According to r²SCAN, Sn$_{3}$Ni$_{8}$Mn$_{5}$ (R$\bar{3}$m, No. 166) has a largest atomic moment of 3.82 μB, a magnetisation of 1.25 T, a size of the spin polarisation at Fermi level of 34 % and a lead of parallel spins over the best other order of 10 meV per magnetic atom.
According to r²SCAN, the (110) Mn$_{2}$CaF$_{6}$ surface (P4$_{2}$/mnm, No. 136) has an ionization energy of 5.40 eV.
At the HSE06+D3 level, ZnCu$_{2}$SiTeS$_{3}$ (Cm, No. 8) shows a calculated least direct gap of 2.06 eV, a calculated band gap with spin-orbit coupling of 1.98 eV, a density of 4.78 g/cm³ and an energy above competing phases of 38 meV/atom.
According to r²SCAN+rVV10, Sn$_{16}$Zn$_{8}$Cd$_{7}$ZrSb$_{32}$ (P$\bar{4}$, No. 81) has a volume of 32.8 Å³ per atom.